DFT results

With r²SCAN, we obtain for NbZrC in Pnma a crystal elongation from the Wulff construction of 1.05, a Wulff shape flatness of 1.098, a Wulff area fraction of the main facet family of 31 %, a mean specific surface energy of the Wulff polyhedron of 2.32 J/m², a formation energy ΔE_f for a 5 nm crystallite of -0.326 eV/atom and a particle sphericity from the Wulff construction of 0.95.
With r²SCAN, we obtain for Pd13B2 in P-1 a density of 11.01 g/cm³, a ΔE vs. competing phases of 17 meV per atom, an atomisation energy per atom of 4.54 eV/atom and a total density of states (TDOS) at E_F of 0.72 per eV per atom.
With r²SCAN, we obtain for a (11-20)-oriented AlW2 surface in P-3m1 a work function of 4.88 eV.
With HSE, we obtain for Tl8SeS7O24F8 in Cm a volume of 17.7 Å3/atom.
Calculations on Ir17CoMg36 in P4/mmm with r²SCAN yield a net spin moment of 0.00 μ_B/atom.
Calculations on AcLuO3 in Pnma with r²SCAN yield a net spin moment of 0.00 μ_B/atom.
With r2SCAN+rVV10, harmonic, we obtain for Pd2TlSe3 in P-3m1 (element: Tl) a one-dimensional root-mean-square displacement of thallium at 298 K from r2SCAN of 0.134 Å.
With r²SCAN, we obtain for interstitial H (H_i) in Ru6WSc5 in Cmmm a binding energy of a single interstitial H atom of 0.71 eV, a volume occupied by a single inserted H atom of 3.2 Å3 and a change in total magnetization of the cell upon insertion of one H atom of 0.00 Bohr magnetons.
Calculations on La3NbO7 in Cmcm with HSE yield a calculated minimum direct band gap of 4.60 eV, a calculated band gap with SOC of 4.45 eV, a density of 6.30 g/cm³ and a ΔE vs. competing phases of 6 meV per atom. When La3NbO7 (phase not stated) is measured, the band gap is 3.9 eV (powder).
With r²SCAN, we obtain for a neutral Zn vacancy (VZn) in ZnNaP in P63/mmc a total magnetic moment change ΔM upon vacancy formation of 0.00 Bohr magnetons.
With B3LYP, we obtain for V7Y8SiO32 in I-4 (remark: the magnetic order is undecided) a largest local moment of 0.19 Bohr magnetons and a μ_0M of 0.02 T.
With r²SCAN, we obtain for ZrBaN2 in P4/nmm a ΔE for the lowest-energy site swap of two unlike atoms of 3.01 eV.
Calculations on the (041) surface of Sc2Cu2Si3 in Cmcm with r²SCAN yield a surface energy γ of 1.55 J/m².
Calculations on a (11-1)-oriented Be2Ge2As3P surface in C2 with HSE06, as a correction to r2SCAN+rVV10 yield a HSE06 ionization potential of 5.40 eV and an EA (HSE06, most stable surface) of 4.09 eV.
With r²SCAN, we obtain for Y5Zn2Bi in I4/mcm a volume of 26.9 Å3/atom.
Calculations on a (001)-oriented CoLaGeN surface in P4/nmm with r²SCAN (remark: on the LaN side of (001), with the saddle 0.04 eV below the gas) yield a dissociative adsorption barrier of gas-phase H2 (r2SCAN) of 0 eV.
Calculations on Rh2Al9 in P21/c with r²SCAN yield a density of 4.25 g/cm³, a ΔE vs. competing phases of -5 meV per atom, an atomisation energy per atom of 4.45 eV/atom and a total density of states (TDOS) at E_F of 0.20 per eV per atom.
With the study of adsorption in HSE06 (starting from r2SCAN's structures), we obtain for a (111)-oriented rock-salt CaO surface in Fm-3m a hybrid-DFT (HSE06) adsorption energy for *F of -1.147 eV.
Calculations on Ga2GeS in I-42d with HSE yield a calculated minimum direct band gap of 1.65 eV and a calculated band gap with SOC of 1.62 eV.
Calculations on NbScN2 in Pnma with r²SCAN yield a formation energy from the elements of -1.63 eV/atom.
With HSE, we obtain for NbLi7P4 in P-43m a net spin moment of 0.00 μ_B/atom.
Calculations on the (01-12) surface of Li2CuGe2 in R-3m with r²SCAN yield a surface energy γ of 0.28 J/m².
Calculations on Al2Ga2La in I4/mmm (no spin) with r²SCAN yield a volume of 20.3 Å3/atom.
With RPBE, we obtain for a (010)-oriented NiYCa surface in Cmcm a RPBE-calculated hydrogen adsorption energy ΔE_H* of -0.46 eV, a RPBE-calculated adsorption energy E_ads for CH3 of 0.49 eV and a RPBE adsorption energy of H relative to that of CH3 of -0.95 eV.